Computed values

At the r2SCAN meta-GGA level, Rh4IrZn (Pmmm) shows a Fermi-level density of states of 1.21 per eV per atom.